First-principles data

Ga vacancy near the interface of Al2O3 on GaN(0001), 4.2 Å into the GaN from interface 2 (N-face (000-1) GaN against Al2O3), site bonded to 4 N by HSE06 (remark: one site in one model; a broken-symmetry spin state; this method missed its lab check) -> U_eff = E(q+1) + E(q−1) − 2E(q) at q = 0 0.71 eV
a Si dangling bond (backed by three Si) near the interface of HfO2/SiO2 on Si(001), 0.6 Å into the Si from interface 1, the upper (001) face of Si against SiO2 by TASK (remark: one site in one model; the same calculation in HSE06 failed its lab check) -> U_eff = E(q+1) + E(q−1) − 2E(q) at q = 0 0.84 eV
interstitial O in amorphous InGaZnO4 (cooled at 270 K/ps), at a site where it rests at charge 0 as a peroxide ion, with O bonded to Ga at 2.10 Å, In at 2.19 Å, Ga at 2.28 Å, and O bonded to In at 2.22 Å, In at 2.24 Å by DD-PBE0 (remark: a learned potential made the glass; not checked against measurements, and a related check on crystals missed; a single hole may be bound too weakly; one site in one model; includes a lasting rearrangement of the glass) -> effective correlation energy U_eff -0.45 eV
V_O near the SiO2/Si0.75Ge0.25(001) interface, Si0.75Ge0.25 strained to Si, 2.7 Å from interface 1 in a-SiO2, coordinated by 2 Si by HISS (remark: one site in one model; not converged with the cell's size; the same calculation in HSE06 missed its lab check) -> U_eff = E(q+1) + E(q−1) − 2E(q) at q = +1 -2.43 eV
interstitial O2 molecule in a-InGaZnO of composition In:Ga:Zn = 1:3:2, void-adjacent site where it sits as triplet O2 in charge state 0, neither O bonded to a metal by DD-PBE0 (remark: a learned potential made the glass; not checked against measurements, and a related check on crystals missed; one site in one model) -> effective correlation energy U_eff 0.98 eV
substitutional nitrogen impurity (N_O) in amorphous In-Ga-Zn-O of composition In:Ga:Zn = 2:1:1, site: O, original bond lengths: O–Zn 1.91 and 1.95 Å, O–In 2.18 and 2.28 Å by DD-PBE0 (remark: a learned potential made the glass; not checked against measurements, and a related check on crystals missed; a single hole may be bound too weakly; one site in one model) -> effective correlation energy U_eff 0.26 eV
interstitial C near the interface of SiO2 on the polar faces of 4H-SiC, 0.5 Å into the 4H-SiC from interface 1, the Si face, (0001), of 4H-SiC against SiO2, bonded to 2 C + 1 Si at charge +2, bonded to 1 C + 3 Si at charge -2 by r2SCAN (remark: one site in one model; the same calculation in HSE06 missed its lab check) -> U_eff = E(q+1) + E(q−1) − 2E(q) at q = +1 0.63 eV
substitutional nitrogen impurity (N_O) in amorphous In-Ga-Zn-O of composition In:Ga:Zn = 2:1:2, on O site, pre-defect bond distances to Ga/In/In = 1.90/2.04/2.11 Å by HISS (remark: a learned potential made the glass; not checked against measurements, and a related check on crystals missed; a single hole may be bound too weakly; one site in one model) -> effective correlation energy U_eff -0.45 eV
As vacancy near where Al2O3 meets the cation-terminated (001) face of In0.5Ga0.5As, 1.9 Å deep in In0.5Ga0.5As from its bottom cation-terminated (001) interface with Al2O3 (interface 2), site with 2 Ga and 2 In nearest neighbors by TASK (remark: one site in one model; includes a wider rearrangement of the stack; the defect moves or rebonds away from this site; the same calculation in HSE06 missed its lab check) -> U_eff = E(q+1) + E(q−1) − 2E(q) at q = +2 -0.56 eV, U_eff = E(q+1) + E(q−1) − 2E(q) at q = +1 0.92 eV
nitrogen vacancy (V_N) in the vicinity of the SiO2/GaN(1-100) interface, in the GaN, 0.6 Å away from interface 2, site bonded to 3 gallium and 1 silicon atoms by HISS (remark: one site in one model; the defect moves or rebonds away from this site; the same calculation in HSE06 missed its lab check) -> U_eff = E(q+1) + E(q−1) − 2E(q) at q = 0 0.02 eV
interstitial O in amorphous In-Ga-Zn-O with an In:Ga:Zn atomic ratio of 1:1:2, at a site where it rests at charge 0 as a peroxide ion, with O bonded to In at 2.17 Å, Zn at 2.25 Å, In at 2.31 Å, and O bonded to Zn at 1.95 Å, In at 2.12 Å by HSE06 (relaxed in HSE06) (remark: a learned potential made the glass; not checked against measurements, and a related check on crystals missed; one site in one model) -> effective correlation energy U_eff -0.34 eV
self-trapped holes (a peroxide at charge +2) in amorphous Ga-Zn oxide (Ga:Zn = 5:1), on atoms within a few Å of an O site at the top of the valence band, originally bonded to Ga at 1.83 Å, Ga at 1.84 Å, Zn at 2.01 Å by HSE06 (relaxed in HSE06) (remark: a learned potential made the glass; not checked against measurements, and a related check on crystals missed; one site in one model; a lower form of another sort isn't counted) -> effective correlation energy U_eff -1.21 eV
(O2)_i in a-InGaO (In:Ga = 1:2), void-adjacent site where it sits as triplet O2 in charge state 0, neither O bonded to a metal by HSE06 (relaxed in HSE06) (remark: a learned potential made the glass; not checked against measurements, and a related check on crystals missed; one site in one model) -> effective correlation energy U_eff 0.84 eV
nitrogen incorporated in place of oxygen in an amorphous Ga-Zn-O network (Ga-to-Zn ratio of 1 to 2), at the oxygen site with four zinc nearest neighbours at 1.96, 1.97, 1.99 and 2.00 Å prior to defect formation by HISS (remark: a learned potential made the glass; not checked against measurements, and a related check on crystals missed; a single hole may be bound too weakly; one site in one model) -> effective correlation energy U_eff 1.29 eV
O vacancy close to the Si(001)/Al2O3 interface, interface no. 2, lower (001) face of Si/amorphous Al2O3, 3.8 Å from the interface into the Al2O3, site coordinated by 3 Al by TASK (remark: one site in one model; includes a wider rearrangement of the stack; not converged with the cell's size; an unsure charge correction; a lower structure may be missing; the same calculation in HSE06 missed its lab check) -> U_eff = E(q+1) + E(q−1) − 2E(q) at q = +1 -0.98 eV
interstitial O in amorphous In-Ga-Zn-O with an In:Ga:Zn atomic ratio of 3:2:1, at a site where it rests at charge 0 as a peroxide ion, with O bonded to Ga at 1.89 Å, Ga at 2.06 Å, and O bonded to Ga at 2.08 Å, In at 2.15 Å, In at 2.34 Å by DD-PBE0 (remark: a learned potential made the glass; not checked against measurements, and a related check on crystals missed; a single hole may be bound too weakly; one site in one model) -> effective correlation energy U_eff -0.47 eV
interstitial H near the interface of pseudomorphic Al0.25Ga0.75N on GaN(0001), 5.0 Å into the Al0.25Ga0.75N from interface 1, the Ga face, (0001), of GaN against Al0.25Ga0.75N, bonded to 1 N at charge +1, bonded to 1 Al + 2 Ga at charge -1 by r2SCAN (remark: one site in one model; the same calculation in HSE06 missed its lab check) -> U_eff = E(q+1) + E(q−1) − 2E(q) at q = 0 -1.41 eV
an O vacancy near the interface of amorphous Al2O3 on bixbyite In2O3(001), 7.3 Å into the bixbyite In2O3 from interface 1, at a site bonded to 4 In by HSE06 (remark: one site in one model; not converged with the cell's size; this method missed its lab check) -> U_eff = E(q+1) + E(q−1) − 2E(q) at q = +1 0.07 eV
N on O's site in amorphous In-Ga-Zn oxide (In:Ga:Zn = 10:1:1), at an O site originally bonded to Zn at 1.97 Å, In at 2.13 Å, Ga at 2.15 Å, In at 2.21 Å by HSE06 (remark: a learned potential made the glass; not checked against measurements, and a related check on crystals missed; a single hole may be bound too weakly; one site in one model) -> effective correlation energy U_eff 0.29 eV
interstitial O in amorphous In-Ga-Zn oxide (In:Ga:Zn = 5:1:6), at a site where it rests at charge 0 as a peroxide ion, with O bonded to Zn at 1.97 Å, Zn at 1.99 Å, and O bonded to In at 2.15 Å, In at 2.24 Å by HISS (remark: a learned potential made the glass; not checked against measurements, and a related check on crystals missed; a single hole may be bound too weakly; one site in one model) -> effective correlation energy U_eff -1.22 eV
oxygen interstitial in a-In2O3, site where the 0 charge state forms a peroxide anion, one O coordinated to three In at 2.22, 2.28 and 2.34 Å, the other to two In at 2.15 and 2.51 Å by DD-PBE0 (remark: a learned potential made the glass; not checked against measurements, and a related check on crystals missed; a single hole may be bound too weakly; one site in one model) -> effective correlation energy U_eff -0.50 eV
N vacancy near the interface of SiO2 on Si3N4, 1.1 Å from interface 2 in a-Si3N4, coordinated by 3 Si by HSE06 (remark: one site in one model; the defect moves or rebonds away from this site; this method missed its lab check) -> U_eff = E(q+1) + E(q−1) − 2E(q) at q = 0 0.39 eV
self-trapped holes (a peroxide at charge +2) in amorphous In-Ga-Zn oxide (In:Ga:Zn = 1:2:1), on atoms within a few Å of an O site at the top of the valence band, originally bonded to Zn at 1.89 Å, Zn at 1.92 Å, Zn at 1.94 Å by DD-PBE0 (remark: a learned potential made the glass; not checked against measurements, and a related check on crystals missed; a single hole may be bound too weakly; one site in one model; includes a lasting rearrangement of the glass) -> effective correlation energy U_eff -1.29 eV
H interstitial at the interface of coherently strained Si0.5Ge0.5 on Si(001), distance from interface 1 7.4 Å into Si0.5Ge0.5, charge +1 structure bonded to 1 Ge + 1 Si, charge -1 structure bonded to 1 Si by TASK (remark: one site in one model; the same calculation in HSE06 missed its lab check) -> U_eff = E(q+1) + E(q−1) − 2E(q) at q = 0 -0.60 eV